Calculated properties

At the r²SCAN level, Pt_Si–B_Si in c-elemental silicon (μ_tot(q = +1) = 0 μB, μ_tot(q = 0) = 1 μB) (remark: such barriers missed their lab check, and real ones can be far lower) shows a Marcus barrier for conduction-band electron capture by the +1 charge state of 1.25 eV, a classical thermal barrier for hole capture from the 1D configuration-coordinate model, starting charge state 0 of 0.05 eV and a non-radiative hole-capture barrier by Marcus theory, starting from charge state 0 of 0.03 eV. According to HSE, a K_Ga center in β-gallium sesquioxide (C2/m) (at the Ga site with 6 O neighbors (average distance 2.00 Å), spin moment 1 μB in the +1 charge state and 0 μB in the 0 charge state) (remark: the same atoms are lower as another defect; the carrier changes its orbital on the way; the host also self-traps holes; such barriers missed their lab check, and real ones can be far lower) has a non-radiative hole-capture barrier by Marcus theory, starting from charge state 0 of 0.00 eV.